DFT results

TaW<sub>4</sub>S<sub>8</sub>Se<sub>2</sub> in Cm was studied in rVV10, where its density of states N(E) averaged over approximately E<sub>F</sub> ± 0.4 eV equals 0.257 states/eV per atom.

The (010) surface plane of TaIr<sub>5</sub> in Cmmm (17.4 Å thin film) was studied in DFT-LDA, where its E<sub>surf</sub> equals 3.58 J m-2.

Within GGA-PBEsol, Ag<sub>2</sub>SnTiS<sub>4</sub> in Pmn2<sub>1</sub> (remark: doubtful) is found to have a conduction-band effective mass of 0.97 m_0.

Within r²SCAN+D3(BJ)+SOC, Au<sub>2</sub>Zn<sub>2</sub>In in I4/mmm is found to have a calculated E<sub>g</sub> of 0.00 eV.

A neutral molybdenum monovacancy (site 3 of 4) in Mo<sub>4</sub>S<sub>2</sub>SeTe<sub>5</sub> in P3m1 (36-atom cell, μ<sub>i</sub> = μ<sub>i</sub>(pure element)) was studied in vdW-DF2 (remark: doubtful: it includes the strain energy of another functional's geometry), where its defect formation enthalpy ΔH<sub>f</sub> equals 2.65 eV.

The (10-10) surface plane of ordered Cs<sub>0.25</sub>Rb<sub>0.75</sub>Au in R-3m (8.3 Å thin film) was studied in HSE06 hybrid DFT, where its EA equals 2.23 eV.

Within DFT-LDA, the (100) surface plane of AgBiF<sub>4</sub> in I4<sub>1</sub>md (11.5 Å thin film) (remark: doubtful: it includes the strain energy of another functional's geometry) is found to have an E<sub>surf</sub> of 0.52 J m-2.

Within HSE06 hybrid DFT, a neutral copper monovacancy in BaCuN in P4<sub>2</sub>/mmc (supercell of 24 atoms) is found to have a calculated occupied-unoccupied gap of 0.000 eV.